Computed values

MACE-MPA-0 (machine-learned potential) run on Fe2CeP2 (I4/mmm) finished: atomic volume = 14.7 Å3/atom
PBEsol run on Ir2CuCr3Zr6 (Cmmm) finished: atomic volume = 16.7 Å3/atom
MACE-MPA-0 (machine-learned potential) run on Bi3SbS4O4 (Amm2) finished: atomic volume = 18.6 Å3/atom
r²SCAN run on Pt2Mg (P-62m) finished: atomic volume = 15.4 Å3/atom
HSE06 run on Al2In2PSb3 (R3m), -1% biaxial strain parallel to (0001) finished: atomic volume = 29.2 Å3/atom
MACE-MPA-0 (machine-learned potential) run on HfInPd2 (P4/mmm) finished: atomic volume = 18.6 Å3/atom
PBEsol run on AuCa2Sb (Fm-3m) finished: atomic volume = 25.3 Å3/atom
rVV10 run on BiSbTe3 (P2/m), pressure: 1.5 GPa finished: atomic volume = 33.9 Å3/atom